DFT results

InGaZnO4 (amorphous, low density, 5.24 g/cm³), Zn atom (with a share of the trapped electrons; neighbours O at 1.90, 1.98 and 2.20 Å; nearest metal Ga at 2.51 Å; 1.75 Å from the defect) at an O vacancy (charge 0; the missing O was bonded to 1 Ga and 3 Zn; nearest metals Ga at 1.6 Å, Zn at 1.7 Å, Zn at 2.5 Å, Zn at 2.6 Å and Zn at 3.7 Å); DFT (r2SCAN) (remark: a learned potential made the glass); change in atomic-sphere s occupancy Δns (same atom, with the defect minus without) 0.04
amorphous Ga2O3 (a-Ga2O3), Ga atom (with a share of the trapped electrons; neighbours O at 1.81, 1.91 and 1.96 Å; nearest metal Ga at 2.48 Å; 1.55 Å from the defect) at an O vacancy (charge 0; the missing O was bonded to 4 Ga; nearest metals Ga at 1.5 Å, Ga at 1.8 Å, Ga at 2.3 Å, Ga at 2.3 Å and Ga at 3.4 Å); DFT (r2SCAN) (remark: a learned potential made the glass); change in atomic-sphere s occupancy Δns (same atom, with the defect minus without) 0.10
amorphous In-Ga-Zn oxide (In:Ga:Zn = 1:3:2), In atom (with a share of the trapped electrons; neighbours O at 2.21, 2.28 and 2.37 Å; nearest metal Zn at 3.04 Å; 4.13 Å from the defect) at interstitial H (charge -1; as a hydroxyl; nearest metals Ga at 2.4 Å, Zn at 2.6 Å, In at 3.0 Å, Ga at 3.1 Å and Zn at 3.3 Å); DFT (r2SCAN) (remark: a learned potential made the glass; metals trap two of the electrons, and in HSE06 such forms are almost never as stable as charge +1; includes a lasting rearrangement of the glass); change in atomic-sphere s occupancy Δns (same atom, with the defect minus without) 0.37
amorphous phase of In-Ga-Zn-O with 5:1:3 cation stoichiometry, In atom (with a share of the trapped electrons; neighbours O at 2.13, 2.23, 2.29, 2.31 and 2.50 Å; nearest metal In at 2.98 Å; 1.99 Å from the defect) at an O vacancy (charge 0; the missing O was bonded to 2 In, 1 Ga and 1 Zn; nearest metals In at 1.6 Å, In at 2.0 Å, Zn at 2.5 Å, Ga at 2.8 Å and Zn at 3.6 Å); DFT (r2SCAN) (remark: a learned potential made the glass); change in atomic-sphere s occupancy Δns (same atom, with the defect minus without) 0.08
a-InGaO (In:Ga = 1:1), Ga atom (with a share of the trapped electrons; neighbours O at 1.84, 1.94 and 2.07 Å; nearest metal Ga at 2.45 Å; 1.44 Å from the defect) at an O vacancy (charge 0; the missing O was bonded to 1 In and 2 Ga; nearest metals Ga at 1.4 Å, Ga at 1.6 Å, In at 2.6 Å, In at 3.8 Å and In at 3.9 Å); DFT (r2SCAN) (remark: a learned potential made the glass); change in atomic-sphere s occupancy Δns (same atom, with the defect minus without) 0.15